Calculated properties

crystal & functional & remark & migration barrier of the pair of substitutional Cl and a vacancy on Rh sites (along [-111]) [eV] & migration barrier of the pair of substitutional Cl and a vacancy on Rh sites (along [1-45]) [eV] & migration barrier of the Cl interstitial or interstitialcy (along [-111]) [eV] & migration barrier of the Cl interstitial or interstitialcy (along [1-45]) [eV] \\
\hline
Cl GB diffusion in fcc Rh (along the Σ7 (321)[-111] symmetric tilt GB) & r2SCAN meta-GGA & this method missed its lab check & 1.59 & 1.73 & 0.94 & 0.94 \\